We ran r²SCAN on Ta2AcRb2O7 (I4/mmm, tetragonal) and found that its computed band gap Eg is 0.00 eV. When Hf2PdZn (P4/mmm) is calculated with r²SCAN, the formation energy per atom is -0.40 eV/atom. When Cu2K2TeO6 (C2/m, monoclinic) is calculated with r2SCAN+U, the formation energy per atom is -1.34 eV/atom. We ran r²SCAN on Mo4W3Ta4 (C2/m, monoclinic) and found that its CIELAB lightness L* is 80, its CIE 1976 a* coordinate is 1, its b* coordinate in CIELAB colour space is 1 and its C*ab is 2.